Calculated properties

Compound, Functional, Remark, Result
SiF2I2(ads) → SiFI2(ads) + F(ads) on Ni-terminated δ-Ni2Si(100) (axes b < a < c), rev-vdW-DF2, "this method missed its lab check; the path may rise further; only an estimate, as no saddle converged; further bonds break past the saddle", activation barrier from the adsorbed reactant 0.22 eV; energy of the transition state relative to the gas-phase reactant -1.22 eV
the reaction Ti(NH2)Cl2* → Ti(NH2)Cl* + Cl* on N/Ti-terminated TiN(100), r²SCAN+rVV10//rev-vdW-DF2, the same calculation in rev-vdW-DF2 missed its lab check, activation barrier from the adsorbed reactant 0.78 eV
dissociation step *CH2C(O)NC → *CH2CO + *CN on the (111) facet of Ni, r²SCAN+rVV10//rev-vdW-DF2, the same calculation in rev-vdW-DF2 missed its lab check, activation barrier from the adsorbed reactant 0.66 eV
the reaction Ir(CO)2* → Ir(CO)* + CO* on Ir(111), rev-vdW-DF2, this method missed its lab check, activation barrier from the adsorbed reactant 0.29 eV
CCHCC(ads) → CHC(ads) + C2(ads) on mixed-terminated (Al/Ir) IrAl(110), r²SCAN+rVV10//rev-vdW-DF2, the same calculation in rev-vdW-DF2 missed its lab check, activation barrier from the adsorbed reactant 1.10 eV
SiH2SiH2* dissociation to 2 SiH2* on the Ni/Si termination of NiSi(111), r²SCAN+rVV10//rev-vdW-DF2, the same calculation in rev-vdW-DF2 missed its lab check, activation barrier from the adsorbed reactant 0.29 eV
the reaction Al(CH3)* → Al* + CH3* on Al/Co-terminated CoAl(110), r²SCAN+rVV10//rev-vdW-DF2, the same calculation in rev-vdW-DF2 missed its lab check; the slab's lower magnetic state isn't used, activation barrier from the adsorbed reactant 1.38 eV
elementary step *HCO → *CO + *H on tetragonal-phase MoSi2(110) with mixed Mo/Si termination, r²SCAN+rVV10//rev-vdW-DF2, the same calculation in rev-vdW-DF2 missed its lab check, activation barrier from the adsorbed reactant 1.20 eV